Simulation summary

crystal	functional	remark	result
P4/mbm Hf3Si2(100)/R-3m CaCN2(01-12) interface	r2SCAN+rVV10 with HSE06 band edges	this method failed a lab check: a barrier's change between two metals on one substrate	Schottky barrier Φ_n 1.93 eV; Schottky barrier Φ_p 2.92 eV
P-6m2 TaN(11-20)/R-3m B(10-11) stack	r2SCAN+rVV10	this method failed a lab check: work of separation	work of separation 4.00 J m⁻²
I4/mmm Dy2O2Te(103) on P-4m2 AlGaAs2(100) [zincblende (110)]	r2SCAN+rVV10 with HSE06 band edges	4f levels left out	valence-band offset (Dy2O2Te minus AlGaAs2) -0.72 eV; conduction-band offset (Dy2O2Te minus AlGaAs2) -0.81 eV
Cmc2_1 Y3GaO6(110)/P4_2/mnm GeO2(100) stack	r2SCAN+rVV10	-	work of separation 1.33 J m⁻²; minimum interfacial distance 1.88 Å; interface dipole -2.95 eV